## hexagonal hafnium palladium germanide HfPdGe in P6₃mc, No. 186, neutral hafnium vacancy defect, 36-atom simulation cell
r²SCAN results
electronic density of states near the Fermi level (within about 0.4 eV): 0.360 states/eV per atom

## trigonal cadmium zinc telluride CdZn₇Te₈ in P3m1, No. 156
DSH results
calculated largest gap near EF: 2.288 eV
calculated energy separation between the highest filled and lowest empty states: 2.288 eV

## orthorhombic indium gallium aluminum nitride InGa₅Al₂N₈ in C222, No. 21, neutral nitrogen antisite on the gallium site (site 2 of 3), 32-atom simulation cell
r²SCAN results
average displacement of first-nearest-neighbor atoms away from the defect site: 0.024 angstrom
displacement d_max of the most displaced host atom: 0.331 angstrom

## triclinic Zn₂Cu₄Si₂Te₇Se in P1, No. 1
PET-OMAD-S (machine-learned potential) results
transverse sound velocity vt of the polycrystalline aggregate: 2.042 km/s
Debye temperature ΘD from the average sound velocity: 231.3 K

## monoclinic ZnAgPS₂O₂ in C2, No. 5
WC results
volume per atom: 17.4 Å3/atom

## trigonal barium iridium aluminum oxide BaIrAlO₆ in P312, No. 149, (11-20) facet, 5.1 Å slab
r2SCAN+D3(BJ) results
specific surface energy: 0.73 J m-2

## Zr4NiZn3 in P4/mmm, (110) surface, 4.6 Å film
GGA-PBEsol results
work function φ: 3.84 eV

## monoclinic indium gallium aluminum nitride In₂Ga₂Al₃N₇ in Cm, No. 8
PET-OMAD-S (machine-learned potential) results
shear modulus (VRH average): 85.19 GPa
isotropic Young's modulus in the Voigt–Reuss–Hill (VRH) scheme: 219.1 GPa
maximum phonon frequency at Γ (simulation cell): 755.0 cm^-1
ΔH_mix relative to In₄Al₃N₇ (Imm2) and Ga₄Al₃N₇ (Imm2): 9.409 meV/atom
νH: 0.286
theoretical Vickers hardness (Hv, empirical model): 12.86 GPa